DFT results

the gas-phase dissociative ionization e⁻ + SnClI3 → SnI3 + Cl⁺ + 2 e⁻
functional: ωB97M-V//ωB97X-D3(BJ)
remark: not checked against measurements
0 K thermochemical threshold energy: 16.40 eV

theta-Al2O3, V_Al defect, charge -1, spin 1, on the Al site with 4 O at a mean 1.77 Å, about C2h symmetry, nucleus: Al with 4 O at 1.73 to 1.80 Å, 3.2 Å from the atom with the most spin, mean of 2 alike
functional: r²SCAN on HSE06 geometries
remark: the isotropic part lacks core polarization
isotropic component of the aluminum-27 hyperfine interaction: -0.27 MHz
²⁷Al dipolar hyperfine coupling b (A∥ = a_iso + 2b): 0.28 MHz

C on Se's site in free-standing monolayer 2H-MoSe2
functional: hybrid DFT (HSE06)
remark: not checked against measurements
formation energy when neutral (from graphite and solid Se): 3.45 eV

reaction CHCCHCCH* → CHCCH* + CHC* on Si-terminated PtSi(011) (axes b < a < c)
functional: rev-vdW-DF2
remark: a much lower path may exist
r‡(C–C), breaking bond: 2.15 Å
absolute value of the transition-state imaginary frequency, frozen slab: 373 cm-1
q_ads(TS), net Bader charge: -1.85 e
ZPVE correction to the forward barrier height: -0.11 eV

gas-phase reaction BMe2(NHMe) → BHMe2 + HN=CH2
functional: transition-state theory on ωB97M(2)//PBE0-D3(BJ)
remark: not checked against measurements
log10 k∞ (s⁻¹) at 200 °C: -15.9
log10 k∞ (s⁻¹) at 300 °C: -10.8
log10 k∞ (s⁻¹) at 400 °C: -7.2

clean ruthenium (0001) surface, RuO4 adsorbed on a full inhibitor layer of pivalic acid (bound by tBuCOOH → C5H9O2* + ½ H2; 3.8 per nm²), less one molecule per cell,, 1.57 nm² cell
functional: optB88-vdW//r²SCAN+rVV10
remark: not checked against measurements; the inhibitors move aside, over an unknown barrier
ΔE_ads for the molecularly adsorbed state (negative = stable): -4.13 eV

IrAl in No. 221, freestanding 1.05-nm-thick (100)-oriented thin film, 7 atomic layers, both faces Al-terminated, 300 K, current along [011]
functional: RPBE on rescaled r²SCAN geometries
remark: not checked against measurements
ballistic conductance per width G/W at -0.2 eV relative to the Fermi level: 5.61 G₀/nm
ballistic conductance per width G/W at -0.1 eV relative to the Fermi level: 5.91 G₀/nm
ballistic conductance per width G/W at +0.1 eV relative to the Fermi level: 7.65 G₀/nm
ballistic conductance per width G/W at +0.2 eV relative to the Fermi level: 9.07 G₀/nm

fcc Ir(111) / 1 atomic plane of bcc W(110) / fcc Ir(111) junction, listed from the bottom up, matched at 15:14:15 surface cells, strained by up to 1.8%, each crystal's close-packed rows turned from the last one's by 11° then 11°, the two leads twinned
functional: LAK + Landauer transport
remark: the same calculation in r2SCAN missed its lab check on sharp joins of pure metals; an idealized interface; a layer is distorted or partly rebuilt
RA: 1.14 fΩ m²
1 − T̄ (T̄ = mean electron transmission probability): 67.7 %
areal Landauer conductance: 0.5955 ×10¹⁵ S/m²